First-principles data

When the Ti-Mo compound TiMo3 (space group Cmcm, orthorhombic) (using the TiV3 cell parameters) is calculated with GGA-PBEsol, the DOS near EF (about ±0.2 eV) is 0.634 states/eV per atom.